r²SCAN with HSE06 band edges gives an O vacancy in O6Pt3Zn (Cmmm, #65) (8p site (0.21, 0.37, 0)) (remark: further charges may be stable) a number of unpaired spins in charge state 0 of 0.00 and a number of unpaired spins in charge state -1 of 1.